monoclinic (P21/c) ZrO2 with Y on 3.12% of the cation sites and H on 1.56% of the anion sites, stress-free, one quasi-random Zr31YO63H cell | r2SCAN+rVV10 | effective coordination number of H 2.9 | mean bond length of H 2.139 Å